Simulation summary

When one additional H atom incorporated in an amorphous Ru70Ta30 matrix (in one cell, at the most stable site, with nearby atoms Ru 1.87, Ru 2.07, Ru 2.08, Ru 2.09, Ta 2.23, Ta 2.68 Å away) is calculated with DFT (r2SCAN) (remark: a learned potential made the glass), the vibrational frequency of H in the fixed host (lowest of three modes) is 392 cm⁻¹, the vibrational frequency of H in the fixed host (middle of three modes) is 664 cm⁻¹ and the vibrational frequency of H in the fixed host (highest of three modes) is 815 cm⁻¹.